First-principles data

At the r2SCAN+rVV10 level, the ligand transfer F* + In(CH3)3 → CH3* + InF(CH3)2, which hands CH3 to a top Mg atom (originally bonded to 5 F) on MgF2(110) (1.58 nm² cell) shows a zero-point correction to the adsorption energy before reaction of 0.01 eV.